At the PBEsol+U+V level, Mo2O3 in R-3c (element: Mo) shows a mean U by linear response of 4.56 eV, a mean V to the ligands by linear response of 0.95 eV and a d share of the valence-band top by PBEsol+U+V of 63 %.